Calculated properties

## a-InGaZnO4 model prepared by cooling at 3 K/ps, O atom (bonded to 2 In, 1 Ga and 1 Zn; 3.63 Å from the defect) at interstitial H (charge -1; as a hydroxyl; nearest metals Ga at 2.4 Å, Zn at 2.6 Å, Ga at 2.6 Å, In at 2.7 Å and In at 2.9 Å)
LAK on r²SCAN geometries results
remark: such values missed their lab check; a learned potential made the glass; metals trap two of the electrons, and in HSE06 such forms are almost never as stable as charge +1; includes a lasting rearrangement of the glass
oxygen-17 quadrupolar coupling C_Q: -2.59 MHz